* OH-terminated amorphous SiO2 (4.1 OH nm⁻²), MoO2Br2 adsorbed on a full inhibitor layer of acetic acid (bound by AcOH + OH* → C2H3O2* + H2O; 3.4 per nm²), 1.45 nm² supercell, gas pressure 10 Pa: transition-state theory on rev-vdW-DF2//r²SCAN+rVV10 (remark: not checked against measurements; one patch of a glass that a learned potential made; the slab has a lower form; with estimated vibrations) log₁₀ of the equilibrium fractional surface coverage of the undissociated molecule at 400 °C, reactions excluded -9.0